Calculations on the (100) surface of Ag<sub>3</sub>PSe<sub>4</sub> (Pmn2<sub>1</sub>) (3.9 Å film) with rVV10 (remark: doubtful: it includes the strain energy of another functional's geometry) yield an E<sub>surf</sub> of 0.53 J/m². Calculations on the (100) surface of Y<sub>2</sub>Rh<sub>2</sub>Au (P4/mbm) (3.6 Å film) with DFT-HSE06 (remark: doubtful: it includes the strain energy of another functional's geometry) yield an E<sub>surf</sub> of 1.33 J/m². Calculations on the (100) surface of Ti<sub>3</sub>InN (C2/m) (13.3 Å film) with PET-OMAD-S (machine-learned potential) yield an E<sub>surf</sub> of 1.59 J/m². With MACE-MPA-0+D3(BJ) (machine-learned potential), we obtain for the (111) surface of Rb<sub>2</sub>ReCl<sub>6</sub> (Fm-3m) (11.5 Å film) (remark: not the ground state) an E<sub>surf</sub> of 0.19 J/m². With DFT-r2SCAN, we obtain for the (100) surface of LaRhSn<sub>3</sub> (I4mm) (7.1 Å film) an E<sub>surf</sub> of 0.83 J/m². With r2SCAN+D4, we obtain for the (11-20) surface of In<sub>5</sub>N<sub>3</sub>As<sub>2</sub> (R-3m) (6.9 Å film) (remark: doubtful: it includes the strain energy of another functional's geometry) an E<sub>surf</sub> of 0.71 J/m². With MACE-MPA-0+D3(BJ) (machine-learned potential), we obtain for the (100) surface of In<sub>4</sub>AlAs<sub>5</sub> (I-4) (9.5 Å film) an E<sub>surf</sub> of 0.88 J/m². With DFT-r2SCAN, we obtain for the (110) surface of Si<sub>2</sub>CGe (Fmm2) (6.5 Å film) an E<sub>surf</sub> of 1.25 J/m². Calculations on the (110) surface of MoPt<sub>3</sub>Cu<sub>2</sub> (P4/mmm) (11.7 Å film) with DFT-PBEsol yield an E<sub>surf</sub> of 2.47 J/m². With PET-OMAD-S (machine-learned potential), we obtain for the (110) surface of Ca<sub>2</sub>AuGa (Amm2) (9.1 Å film) an E<sub>surf</sub> of 0.65 J/m². With SCAN+rVV10, we obtain for the (100) surface of Pt<sub>2</sub>AgZn<sub>2</sub> (P4/mbm) (7.3 Å film) (remark: doubtful: it includes the strain energy of another functional's geometry) an E<sub>surf</sub> of 1.93 J/m². With MS2, we obtain for the (110) surface of Pb<sub>3</sub>Sn<sub>3</sub>SeTe<sub>5</sub> (P2/m) (11.6 Å film) (remark: doubtful: it includes the strain energy of another functional's geometry) an E<sub>surf</sub> of 0.38 J/m².